Calculated properties

- CrTi5ZrN7 (chromium titanium zirconium nitride) [I4mm, #107], strained +1.2% in shear between [001] and [100]: r²SCAN density of states within about 0.4 eV of the Fermi level 0.395 states/eV per atom, spin polarisation near the Fermi level 1.29 %, largest spin moment on one atom 2.259 μB